First-principles data

At the PET-MAD-S 1.6 (machine-learned potential) level, Zr2GaP in No. 166 shows a volume of 19.5 Å³ per atom.
According to rSCAN, Zr2Tl in No. 139 has a volume of 23.0 Å³ per atom.